Calculated properties

| formula | symmetry | case | functional | remark | ¹⁴N Fermi contact hyperfine constant [MHz] | ¹⁴N dipolar HFCC A_dip (A∥ = A_iso + 2A_dip) [MHz] | Voronoi atomic spin population ρ [electrons] |
|---|---|---|---|---|---|---|---|
| β-silicon nitride | P6₃/m | As_N defect, charge -1, spin 1/2, on the N site with 3 Si at a mean 1.74 Å, about C1 symmetry, nucleus: N with 3 Si at 1.71 to 1.76 Å, 1.76 Å from the atom with the most spin | PBEsol on HSE06 geometries | this charge is never the stable one | 76.2 | 3.34 | 0.092 |